Computed values

Task: estimate the LDA result for La2NbCrGe6 (space group P-3m1) (remark: doubtful: it includes the strain energy of another functional's geometry).
Answer: excess enthalpy over a mechanical mixture of P63/mmc LaCrGe3 and P63/mmc LaNbGe3 -1.147 meV/atom